| compound | symmetry | theory | result |
|---|---|---|---|
| SrCaPd₂In₄ | Amm2, #38 | r²SCAN | volume 23.6 Å³/atom |
| RbAgHgSe₂ | C2/m, #12 | r2SCAN+rVV10 | nearest neighbours (Hg–Se) 2.57 Å; nearest neighbours (Ag–Se) 2.63 Å; nearest neighbours (Rb–Se) 3.38 Å |
| Y₂Sc₂Ge₂O | I4/mmm, #139 | r²SCAN | magnetic moment 0.23 μB/atom |
| RaSr2CoO5 | I4/mcm | r2SCAN+U | mean Bader basin volume (Ra) 25.5 Å³; mean Bader basin volume (Sr) 16.4 Å³; mean Bader basin volume (Co) 8.9 Å³; mean Bader basin volume (O) 15.0 Å³ |
| Pd3Au2In2 | C2/m | r²SCAN | mean interband ε2 from 800 to 2500 nm 18 |
| Sc₂Pd₃Si₄ | Cmce, #64 | r²SCAN | interband ε2 (0.5 eV) 76; interband ε2 (0.75 eV) 36; interband ε2 (1 eV) 30; interband ε2 (1.25 eV) 30; interband ε2 (1.5 eV) 26; interband ε2 (2 eV) 19 |
| Fe2TiO5 | C2/c | r2SCAN+U | mean Bader basin volume (Fe) 7.8 Å³; mean Bader basin volume (Ti) 6.8 Å³; mean Bader basin volume (O) 12.3 Å³ |
| YZrO3 | C2 | r²SCAN | gap slope with pressure -10.2 meV/GPa; calculated gap slope with log volume 1.72 eV; hydrostatic bulk modulus 169 GPa |